With DFT-PBE, we obtain for the (010) surface of Pt3S2Se4 in Cm (7.4 Å film) a density of states within about 0.2 eV of the Fermi level of 0.516 states/eV per atom. With DFT (LDA), we obtain for BaSrFe4P3Br3 in Amm2 a density of states within about 0.4 eV of the Fermi level of 0.729 states/eV per atom, a spin polarisation near the Fermi level of -26.92 % and a largest spin moment on one atom of 2.112 μB. With DFT (LDA), we obtain for the (11-20) surface of BaSrCuO2Br in R3m (8.2 Å film) an ionization potential of 3.33 eV. With DFT-PBE, we obtain for neutral V_Ge (site 1 of 2) in ordered Ge1.5Si1.5N4 in C2 (supercell of 28 atoms) a mean outward shift of the defect site's first shell of neighbours of 0.081 Å and a largest shift of a host atom of 0.164 Å. With DFT (LDA), we obtain for a sheet of In2TeSe in P3m1 (1 layer) (remark: doubtful) an electron affinity of 4.83 eV. Calculations on neutral V_Se (site 4 of 4) in MoSSe in P3m1 (36-atom host supercell, chemical potentials taken from the elemental phases) with PW91 (remark: doubtful: it includes the strain energy of another functional's geometry) yield a defect formation energy of 2.22 eV. With PET-OMat-S+D3(BJ) (machine-learned potential), we obtain for MoSTe in P63mc a volume of 20.3 Å³ per atom. With DFT-PBEsol, we obtain for neutral C_i in TiHfNbC3 in P3m1 (supercell of 24 atoms) a largest shift of a host atom of 0.331 Å. With PET-OMAD-S (machine-learned potential), we obtain for Si3As4 in P-43m a bulk modulus of 61 GPa. Calculations on NbW7C8 in Fm-3m with DFT-PBEsol yield a volume of 10.3 Å³ per atom. Calculations on a (100)-oriented surface of TaWMo in Fmm2 (slab thickness = 4.8 Å) with EAM (force field) yield a surface energy of 2.62 J/m². Calculations on a (001)-oriented surface of rhodium germanide in Pnma (slab thickness = 6.5 Å) with DFT-PBEsol yield a density of states within about 0.2 eV of the Fermi level of 0.349 states/eV per atom.